Computed values

orthorhombic AlGaN2 [Pmn2_1, #31]
functional: PBEsol
average volume per atom: 10.9 Å3/atom

rhombohedral Nb2V3Al [R-3m, #166], ε_biax = +1.2% in the (11-20) plane
functional: r2SCAN
average volume per atom: 15.4 Å3/atom

triclinic GePb3SiC4Sn [P1, #1]
functional: r2SCAN
Pb–neighbour distance averaged over the 3 closest atoms: 2.336 Å

orthorhombic HfCuGa [Immm, #71]
functional: PET-OMAD-S (machine-learned potential)
min. optical phonon freq. at Γ (imag. as negative): -48.44 1/cm